When GdBiO2I2 (P4mm) is calculated with r²SCAN+rVV10, the number of electrons in occupied 5d states per Gd atom is 1.4, the barycentre of the filled part of the Gd 5d band referenced to the valence band edge E_v is -3.27 eV, the number of electrons in occupied 4f states per Gd atom is 7.1, the barycentre of the filled part of the Gd 4f band referenced to the valence band edge E_v is -3.83 eV, the number of electrons in occupied 6s states per Bi atom is 1.8 and the barycentre of the filled part of the Bi 6s band referenced to the valence band edge E_v is -8.98 eV.
When tetragonal GeO6SnV (P4_2nm) is calculated with r²SCAN+U, the average on-site plus induced spin moment μ_s per V is 1 μ_B.
We ran r²SCAN shifted to the HSE06 gap + spin-orbit coupling on monoclinic CaI4Yb (C2/m) and found that its refractive index along a* (λ = 589 nm) is 1.91, its refractive index n along [010] at λ = 589 nm is 2.06 and its index of refraction along c at a wavelength of 589 nm is 2.06.
We ran r2SCAN on monoclinic ErHO12P4 (P2_1/c) and found that its C11 is 115 GPa, its C12 is 12.3 GPa, its C13 is 25.2 GPa, its C22 is 78.8 GPa, its C23 is 15.2 GPa and its C33 is 71.1 GPa.